First-principles data

C on O's site in a stack of monoclinic HfO2(010) between TiN(001) electrodes with 7.5 more O per nm², 9.9 Å from the electrode's outer plane at interface 1, in the monoclinic HfO2, at a site bonded to 3 Hf, 9.4×10¹³ per cm² / r²SCAN (remark: one site in one model) / charge state at the electrode's Fermi level -1 e / number of Bader electrons that the electrode gains from the defect -0.34 / Bader charge of the C atom -1.48 e / length of the C atom's shortest bond, to Hf 2.060 Å
amorphous In-Zn oxide (In:Zn = 5:1), Zn atom (bonded to 4 O; 2.80 Å from the defect) at interstitial H (charge +1; as a hydroxyl; nearest metals Zn at 2.4 Å, In at 2.6 Å, In at 2.7 Å, In at 2.8 Å and Zn at 2.8 Å) / r²SCAN (remark: not checked against measurements; a learned potential made the glass; without the cell's charged background, about 0.2 eV higher per unit of positive charge; with the core hole its sign may differ) / initial-state Zn 1s binding-energy shift (relative to its element's mean in the defect-free film) -0.08 eV / initial-state Zn 1s binding-energy shift (relative to the same atom without the defect) 0.03 eV
In-Ga-Zn oxide (amorphous, 5:1:6 metal atomic ratio), O vacancy with one H 2.7 Å away (charge 0; as H on metal; the missing O was bonded to 1 In and 3 Zn; the metals nearest to the vacant site are Zn at 1.9 Å, Zn at 2.0 Å, In at 2.2 Å, Zn at 2.2 Å and Zn at 3.1 Å) / HSE06 (remark: not checked against measurements; a learned potential made the glass; it may ionize in a larger cell) / energy relative to the mean of the two neighbouring charge states (positive if this form is never stable) 1.02 eV
zinc-blende GaAs in F-43m, S on As's site next to a vacancy of Ga, in its lowest form at each charge / HSE06 (remark: it may have changed its form) / change in formation energy at -2% biaxial strain in the (001) plane in the most favourable orientation (charge -1, Fermi level at the valence band top) -368 meV
atomic H on tetragonal-phase WSi₂(112), Si termination, precovered by 4.8 CH₃ groups per nm², lateral cell area: 1.24 nm² / RPBE//rev-vdW-DF2 (remark: the same calculation in rev-vdW-DF2 missed its lab check on clean surfaces) / formation energy (against H2(g)) -0.21 eV / change in adsorption energy from the clean surface (positive if weaker) 0.31 eV
trigonal lithium niobate, substitutional Zn on the Li site / DD-RSH-CAM (remark: this method missed its lab check) / transition level below conduction band (+1/0) 0.92 eV
H-covered Ge(111) with one adatom bound to each topmost Ge, etch step (*Ge)GeH2Cl → *GeH + GeHCl(g) (GeHCl leaving), 1.25 nm² slab model / r2SCAN+rVV10 / change in the cell's outward dipole (after the step, with any gaseous product gone, from the surface before the step) 0.17 e Å
scission of the Si-N bond of Si(NH₂)₃-NH₂ (a Si3N4 model cluster) by OH⁻ in aqueous solution, 4 extra explicit H2O, [etchant] = 1 M, associative pathway / ωB97M-V/SMD//B3LYP-D4 (remark: this method missed its lab check; in ωB97M-V/SMD it lies below a neighboring minimum, so is no barrier from that side) / Gibbs energy of the second transition state relative to the separated reactants (H transfer, 25 °C) 38.1 kJ/mol
ClF₃ on GaN(0001) terminated by a 3:1 mix of OH and H₂O on the top Ga atoms, coverage 0.95 per nm², reacted: split into OFCl (with O from the surface, unbound) and 2 × F (on Ga), 2 Cl-F bonds opened / rev-vdW-DF2//r2SCAN+rVV10 (remark: not checked against measurements; the slab has an unscreened polarization field; the surface is metastable, as it has a lower form; other products may be lower) / reactive adsorption energy from the gas (negative if exothermic) -2.21 eV
alpha-alumina in R3̄c, substitutional Hf on the Al site complexed with substitutional Mg on the Al site, charge 0, atom: O with 2 Al at 1.81 to 1.91 Å, 1 Hf at 1.95 Å and 1 Mg at 2.14 Å, 2.0 Å from the defect / PBEsol ΔSCF on r2SCAN geometries (remark: such values missed their lab check) / core-level O 1s binding-energy shift (relative to the perfect crystal) -0.05 eV
a-In-Ga-O (cation ratio In:Ga = 1:5), Ga atom (bonded to 4 O; 3.87 Å from the defect) at interstitial H (charge -1; as H on metal; nearest metals Ga at 1.5 Å, In at 2.5 Å, Ga at 2.8 Å, Ga at 2.9 Å and Ga at 3.2 Å) / r²SCAN (remark: not checked against measurements; a learned potential made the glass; usually not the lowest form at this charge; without the cell's charged background, about 0.2 eV higher per unit of positive charge; with the core hole its sign may differ) / initial-state Ga 1s binding-energy shift (relative to its element's mean in the defect-free film) -0.26 eV / initial-state Ga 1s binding-energy shift (relative to the same atom without the defect) -0.29 eV
the reaction AlH(CH3)2Cl* + Cu* → AlH(CH3)Cl* + Cu(CH3)* on Al/Cu-terminated θ-CuAl2(101) / harmonic transition-state theory on rev-vdW-DF2 (remark: this method missed its lab check on barriers; a bond is so stretched that an adsorbate may be little more than its pieces; the saddle is only one stage's, and another may be higher; the barrier may be far too high, as the path may not begin at the reactant's lowest pose; DFT didn't follow the whole path) / log10 of the forward rate constant in s⁻¹ (200 °C, per site at unit coverages) 2.8 / log10 of the forward rate constant in s⁻¹ (300 °C, per site at unit coverages) 4.5 / log10 of the forward rate constant in s⁻¹ (400 °C, per site at unit coverages) 5.6
cuprite (cuprous oxide), substitutional Cl on the O site complexed with an O monovacancy, ground-state configuration in each charge state / DD-r2SCAN (remark: not checked against measurements) / relaxation volume (charge -1, Fermi level at the valence band top) -12.7 Å³ / relaxation volume (charge -1, Fermi level at the conduction band bottom) -16.1 Å³ / slope of the formation energy with tensile biaxial strain in the (001) plane (charge -1, Fermi level at the valence band top, minimum over orientations) 10 meV/% / slope of the formation energy with tensile biaxial strain in the (001) plane (charge -1, Fermi level at the valence band top, maximum over orientations) 55 meV/% / slope of the formation energy with tensile strain under uniaxial stress along [110] (charge -1, Fermi level at the valence band top, minimum over orientations) -46 meV/% / slope of the formation energy with tensile strain under uniaxial stress along [110] (charge -1, Fermi level at the valence band top, maximum over orientations) 78 meV/%
monoclinic ZrO₂(1̄11), starting from the bare surface, with 2 F put in place of O at 10.5 per nm², recoil ejection of ZrF from the surface, 19.78 eV recoil along the outward surface normal applied to ZrF as a unit, bridging ligands included, 3 Zr-O, 4 Zr-F and 1 F-Zr surface bonds, Zr 4.33 Å beneath the topmost atom, 1.33 nm² supercell, T = 0 K, single MD trajectory, fragment taken as the kicked atoms with any ligands carried along, less any that detached / r2SCAN molecular dynamics (remark: may be off, as the trajectory didn't conserve energy well) / force pulling the departing fragment back (at 278.82 fs) 0.30 eV/Å
H/Si(100)-(2×1) with one H at each end of every dimer, reaction Si-H* + SiH3(NMe2) → Si-SiH3* + HNMe2 (ligand exchange on a hydrogen-ended surface), lateral cell size 1.18 nm² / transition-state theory on rev-vdW-DF2//r2SCAN+rVV10 (remark: not checked against measurements) / log10 of the rate constant of crossing the barrier in s⁻¹ (from the adsorbed state, 300 °C) 3.5 / log10 of the rate constant of crossing the barrier in s⁻¹ (from the adsorbed state, 400 °C) 4.7
clean Cu(100), band of the antisymmetric deformation of CH3 bonded to N (3 modes per cell) at the reacting site after the step SiMe3(NMe2) → SiMe3* + NMe2*, A_cell = 1.0 nm² / PBEsol (remark: not checked against measurements; the product may have lower forms) / infrared intensity (per cell, field normal to the surface) 3.3 km/mol